## RePtFe2 (C2/m, monoclinic)
r²SCAN results
remark: not the ground state; doubtful: it includes the strain energy of another functional's geometry
formation energy referenced to the Pmma phases of ReFe and PtFe: 159.5 meV atom⁻¹

## Ca3Ni4In4 (I-43m)
PET-OMat-S (machine-learned potential) results
bulk modulus B0: 65 GPa

## Au3Ag2In3 (P63/mcm), Cd substituting for Ag, 1 in 8
BEEF-vdW results
remark: doubtful: it includes the strain energy of another functional's geometry
energy of substitution: -0.05 eV

## V7Zn (R-3m, rhombohedral), Al substitutional on Zn, site fraction 1/4
r²SCAN results
a-axis lattice constant: 8.537 angstrom
lattice parameter c: 10.16 angstrom
mean dopant–neighbour distance over the 14 closest atoms: 2.783 angstrom
volume change per atom: 0.370 %